First-principles data

crystal  symmetry  case  functional  remark  result
WTi4Hf  Cmmm  -  HISS  -  calculated band gap 0.0 eV
Pt4Fe  I4/m  (110) face, 8.7 Å thin film  HSE  doubtful: it includes the strain energy of another functional's geometry  surface formation energy 2.1 J/m2